GGA-PBE gives Rb2PtC2 (P-3m1) (remark: doubtful) a mean electronic relative permittivity of 7.739 and a long-wavelength refractive index (mean over directions) of 2.782.